{"compound": "amorphous Al2O3 with 7.2×10¹⁴ OH/cm²", "system": "reaction O-[C10H23Si]* + MoO2Cl2 → O-MoOCl2(O[C10H23Si])* at a full inhibitor layer of (dimethylamino)dimethyl(octyl)silane (bound by SiMe2(nOct)(NMe2) + H* → SiC10H23* + C2H7N; 2.7 per nm²), lateral cell area: 1.11 nm²", "method": "ωB97M-V//r2SCAN+rVV10", "remark": "not checked against measurements; an unconfirmed saddle; one patch of a glass that a learned potential made; the slab has a lower form", "E_TS − E(separated reactants) [eV]": 0.63, "transition-state energy relative to the adsorbed state [eV]": 1.28}
{"compound": "Ru(0001) (clean surface)", "system": "reaction [C5HF6O2]* + Ru(tmm)(CO)3 → [C5HF6O2]Ru(tmm)(CO)2* + CO (Ru(tmm)(CO)3 = tricarbonyl(trimethylenemethane)ruthenium) at a full inhibitor layer of hexafluoroacetylacetone (enol) (bound by Hhfac → C5HO2F6* + ½ H2; 2.5 per nm²), supercell area 1.57 nm², p_gas = 10 Pa", "method": "transition-state theory on optB88-vdW//r2SCAN+rVV10", "remark": "not checked against measurements; from a constrained structure, not a true saddle; with estimated vibrations", "log10 of the forward rate constant from the adsorbed state (s⁻¹) at 250 °C": -12.5}